bare anatase TiO2(101), ordered monolayer of the phosphonic acid C12H11O3P (R-PO(OH)2 → RPO3H* + H*, R = biphenyl-4-yl, H* on a surface anion), 2.58 molecules per nm², 1 per cell / rev-vdW-DF2 (remark: this kind of calculation missed its lab check; such changes were mostly too negative) / change in work function on coating (the step in the vacuum level, with no band bending): -1.81 eV